Computed values

## V_S–F_S vacancy–substitution complex, coplanar, in isolated monolayer 2H-WS2
r2SCAN+rVV10 results
remark: not checked against measurements
pair binding energy for neutral pair from neutral constituents (isolated defects minus complex): 0.22 eV

## Rh_Pt–V_Se complex in free-standing monolayer 1T-PtSe2
HSE results
remark: depends on the cell's size; not checked against measurements
pair binding energy for neutral pair from neutral constituents (isolated defects minus complex): 0.73 eV